Simulation summary

the splitting of a free CFCl molecule into neutral CF and Cl fragments was studied in ωB97M-V//ωB97X-D3(BJ) (remark: not checked against measurements), where its bond strength (BDE, 0 K) equals 3.47 eV.
Within r²SCAN-D4//ωB97X-D3(BJ), the gas-phase dissociative ionization e⁻ + RuF2(NH2) → RuF2 + NH2⁺ + 2 e⁻ (remark: not checked against measurements; a ground state's spin is unsure) is found to have a thermodynamic energy threshold E_thr at 0 K of 13.24 eV.
Within rev-vdW-DF2, CH3N(CH)CH* → CH3NCH* + CH* on Ir(111) is found to have a length of the breaking C-N bond in the transition state of 2.05 Å, a ν_imag of the transition state (magnitude, slab frozen) of 495 cm-1, a net adsorbate charge at the transition state from Bader analysis of -0.43 e and a zero-point energy correction to the forward activation energy of -0.11 eV.
Within B2GP-PLYP-D3(BJ)//ωB97X-D3(BJ), the gas-phase dissociative electron attachment e⁻ + SbH2(NEtMe) → SbH(NEtMe) + H⁻ (remark: not checked against measurements) is found to have a thermodynamic energy threshold E_thr at 0 K of 2.04 eV.
adsorbed HCN on Ni–Si-terminated NiSi(010) (lattice constants ordered b < a < c) was studied in detailed balance with unit sticking on r²SCAN+rVV10//rev-vdW-DF2 (remark: the same calculation in rev-vdW-DF2 missed its lab check on binding energies), where its lg(k_des/s⁻¹) at T = 200 °C equals -4.5, its lg(k_des/s⁻¹) at T = 300 °C equals -0.8 and its lg(k_des/s⁻¹) at T = 400 °C equals 1.8.
dissociation of adsorbed AlH2(N(CH3)3) into adsorbed AlH2 and adsorbed N(CH3)3 on Al/Rh-terminated RhAl(110) was studied in harmonic transition-state theory on r²SCAN+rVV10//rev-vdW-DF2 (remark: the same calculation in rev-vdW-DF2 missed its lab check on barriers), where its 200 °C forward rate constant, log10(k/s⁻¹) equals 4.7, its 300 °C forward rate constant, log10(k/s⁻¹) equals 6.3, its 400 °C forward rate constant, log10(k/s⁻¹) equals 7.4 and its log10(k_rev/s⁻¹) at 300 °C, per site at unit coverages equals 8.2.
Within PBE0-D3(BJ)//ωB97X-D3(BJ), the gas-phase dissociative ionization e⁻ + CoCp(CO)(N2) → CoCp(CO)⁺ + N2 + 2 e⁻ (remark: not checked against measurements; a ground state's spin is unsure) is found to have a thermodynamic energy threshold E_thr at 0 K of 7.50 eV.
Within rev-vdW-DF2, HfF adsorbed on Si-terminated HfSi(210) (axes b < c < a) is found to have a net Bader charge of the adsorbate of 0.46 e, an adsorption-induced work function change at a coverage of one adsorbate per 1.07 nm² of 0.39 eV and a highest adsorbate normal-mode frequency (harmonic approximation) of 601 cm-1.
HfO2 + 9.38 at.% Ba (cation basis), orthorhombic Pbca, antipolar, with 4.69% of O sites empty to balance the dopant charge (zero external stress, random alloy modelled by one Hf29Ba3O61 SQS) was studied in DFT-LDA (remark: not checked against measurements; a more distorted form of the stress-free polar phase is lower), where its energy above the polar orthorhombic phase (Pca2_1) equals -37.9 meV per formula unit.
the barium niobium oxide BaNb4O6 [P4/mmm] (r2SCAN-relaxed structure) was studied in r²SCAN + SOC + Boltzmann transport with a constant mean free path (remark: the same calculation in r2SCAN missed its lab check), where its low-field Hall coefficient R_0 for H ∥ a at T = 295 K equals -1.39 ×10⁻¹⁰ m³/C, its low-field ordinary Hall coeff. (295 K, B ∥ c, n-type negative) equals 0.505 ×10⁻¹⁰ m³/C and its ordinary R_H at 295 K (low-field limit, directional average, negative if electron-like) equals -0.758 ×10⁻¹⁰ m³/C.
The complex formed by a phosphorus-for-germanium substitution and a vacancy on the silicon sublattice in zinc-blende SiGe (an ordered alloy, charge 0, spin 1/2, about Cs symmetry, nucleus: Si with 4 Ge at 2.39 to 2.41 Å, 2.4 Å from the atom with the most spin, mean of 2 alike) was studied in HSE (remark: the isotropic part lacks core polarization), where its A_iso(²⁹Si) equals -8.88 MHz and its ²⁹Si anisotropic hyperfine parameter b (with A∥ = a + 2b) equals -4.25 MHz.
The reaction Cu* + CH3CN(g) → Cu(CH3CN)* at a top Cu atom (originally bonded to 4 Cl) on CuCl2(001) (1.67 nm² cell) was studied in rev-vdW-DF2//r²SCAN+rVV10 (remark: not checked against measurements; a lower magnetic state may exist; a state may be metastable; another spin state is close in energy; includes a change of distant moments; its electronic state is in doubt), where its energy change on ligand uptake equals -0.30 eV.
Within transition-state theory on ωB97M(2)//PBE0-D3(BJ), the gas-phase reaction In(dmap)3 + H2O → In(OH)(dmap)2 + Hdmap (dmap: 1-dimethylamino-2-propoxo) (remark: not checked against measurements; the saddle lies below the separated products; the reactants first form a complex; the barrier from the reactants' complex may be much higher) is found to have a log10 of the rate per molecule in s⁻¹ at a co-reactant partial pressure of 100 Pa and 200 °C of 2.7, a log10 of the rate per molecule in s⁻¹ at a co-reactant partial pressure of 100 Pa and 300 °C of 2.6 and a log10 of the rate per molecule in s⁻¹ at a co-reactant partial pressure of 100 Pa and 400 °C of 2.5.
Within dielectric-dependent range-separated hybrid r²SCAN, P substituting for Se in free-standing monolayer 2H-WSe2 (remark: such values missed their lab check) is found to have an acceptor ionization energy (−1/0) of 0.86 eV, a (−1/0) acceptor level below the conduction band of 1.71 eV and a position of the 0/-1 defect transition level relative to E_vac of -4.90 eV.
Within ωB97M-V/SMD//B3LYP-D4, the second saddle point along the reaction coordinate for Ge–Si cleavage by HF2⁻ in water (SiGe modeled as a GeH2(OH)-SiH3 cluster) (3 further explicit waters, etchant at 1 mol/L, direct path with no adduct; at this point: 2 H transfers) is found to have a net atomic charge of the germanium centre from intrinsic atomic orbitals of 1.23 e and a leaving Si atom charge (IAO) of -0.13 e.
Within scalar-relativistic Hartree-Fock, the isolated neutral Si–Ta diatomic system (state: lowest found, energy reference: free atoms) (remark: not checked against measurements; lacks spin-orbit coupling, which matters here) is found to have an interatomic potential at 0.9 Å of 190.1 eV, an interatomic potential at 1 Å of 122.2 eV, an interatomic potential at 1.1 Å of 78.31 eV, an interatomic potential at 1.2 Å of 50.72 eV, an interatomic potential at 1.3 Å of 33.42 eV and an interatomic potential at 1.4 Å of 22.04 eV.